## gas-phase reaction Hf(MeCp)2(CH3)2 + cyclo[NHSiH2NHSiH2] → Hf(cyclo[NSiH2NHSiH2])(MeCp)(CH3)2 + MeCpH, second reactant: a molecular model of a silazane ring of two Si; surface modeled: silicon nitride; MeCpH: 1-methylcyclopentadiene
PBE0-D3(BJ)//ωB97X-D3(BJ) results
remark: not checked against measurements; a structure keeps a stray imaginary mode
enthalpy of activation at 298 K (singlet pathway, from separated reactants): 107.7 kJ/mol